Calculated properties

MPB, on r2SCAN with the gap of HSE06 run on SnO2 in P3121 finished: shortest anomalous-dispersion wavelength λ_min of a waveguide = 864 nm
r2SCAN+rVV10 run on Ho2Mg in Cmcm finished: volume per atom = 28 Å3/atom
DD-r2SCANH with spin-orbit coupling run on Sr2Ca2P2O in I4/mmm, No. 139 finished: excess of the smallest direct bandgap over the fundamental bandgap at the DD-r2SCANH level = 0.00 eV
linear response in r2SCAN run on BaCa6Mg6 in Immm, No. 71 finished: λ = 0.34
r2SCAN+U run on Li3Cr2VO6 in C2/m, No. 12 finished: ΔH_f = -2.4 eV/atom
r2SCAN meta-GGA run on BaZn2O3 in Cmc2_1, No. 36 finished: net magnetic moment μ = 0.0 μ_B/atom
r2SCAN meta-GGA run on In3Si23 in Pm-3n, No. 223, (1 1 1) surface finished: surface energy per unit area = 0.9 J/m²
r2SCAN meta-GGA run on BaCaPd in P21/c finished: ΔH_f = -0.4 eV/atom